{"formula": "AuCuSnTe3", "sg": "P2_1/m, #11", "xc": "vdW-DF2", "density of states within about 0.4 eV of the Fermi level [states/eV per atom]": 0.467}
{"formula": "BeHg2Te3", "sg": "Cmc21", "xc": "PET-OMAD-S+D3(BJ) (machine-learned potential)", "volume [Å³ per atom]": 28.5}
{"formula": "HgF (dimercury difluoride)", "sg": "I4/mmm, #139", "xc": "GW (G0W0 from HSE06)", "computed smallest direct gap [eV]": 4.676}
{"formula": "C6H9N3S2", "sg": "P21", "case": "+2.4% biaxial strain in the (001) plane, other dimensions held", "xc": "r²SCAN-L", "electron effective mass [electron masses]": 3.08}
{"formula": "MgZn3Se3Te", "sg": "Amm2", "xc": "PET-OMat-S (machine-learned potential)", "shear modulus (Hill average) [GPa]": 22.20, "Young's modulus (Hill average) [GPa]": 57.85, "Poisson's ratio (Hill average)": 0.303, "longitudinal speed of sound in a polycrystal [km/s]": 4.094, "transverse speed of sound in a polycrystal [km/s]": 2.177, "elastic Debye temperature [K]": 244.7}
{"formula": "C16H4F6P2Te2", "sg": "P-1, #2", "xc": "rVV10", "hole mass (harmonic mean over directions) [m_e]": 1.383}
{"formula": "AcCd2BiO6", "sg": "R3, #146", "xc": "r²SCAN", "formation energy [eV per atom]": -1.79}
{"formula": "Lu2Sc6SbAs7", "sg": "Imm2, #44", "case": "-2% uniaxial strain along [010]", "xc": "GGA-PBEsol", "energy relative to the unstrained cell [meV/atom]": 5.513, "uniaxial stress, positive in tension [GPa]": -4.405}
{"formula": "mawsonite (Cu6Fe2SnS8)", "case": "+3% biaxial strain in the (001) plane", "xc": "HSE", "remark": "not the ground state; doubtful: the run may have ended in a false, metastable or unconverged electronic or spin state", "largest spin moment on one atom [μB]": 3.518}
{"formula": "Au6CdBi", "sg": "Pmm2, #25", "xc": "MS0", "computed band gap [eV]": 0.00}
{"formula": "RhIn3", "sg": "Pnma, #62", "case": "at 4 GPa", "xc": "GGA-PBEsol", "volume [Å³ per atom]": 19.6}
{"formula": "WSn2", "sg": "Fddd", "xc": "LDA", "density of states within about 0.4 eV of the Fermi level [states/eV per atom]": 0.460}